Calculated properties

- AgGeSeS2 (space group C2/m): r2SCAN+D3(BJ) mean atomic volume 23.0 Å³ per atom
- La3Pt2Cu4 (space group C2/m): BEEF-vdW mean atomic volume 21.9 Å³ per atom
- Cu5Hg2Al (space group Fmmm): PET-OMAD-S (machine-learned potential) (remark: doubtful) mean atomic volume 13.8 Å³ per atom
- LaTiGe (space group P4/nmm): MACE-MPA-0 (machine-learned potential) mean atomic volume 23.0 Å³ per atom